Q: What does B3LYP-D4/C-PCM give for the second transition state in the aqueous cleavage of the In-O bond of In(OH)2(H2O)-OIn(OH)2(H2O) (a cluster model of In2O3) by acetic acid (3 further explicit waters, etchant at 1 mol/L, a path on which the metal first binds the new group; at this point: In-O forms)?
A: The length of the In–O bond to the leaving group is 2.129 angstrom, the imaginary frequency (absolute value) is 56 cm⁻¹, the internuclear distance of the nascent In–O bond is 2.604 angstrom and the angle of the bond being formed to the leaving-group bond is 90 degrees.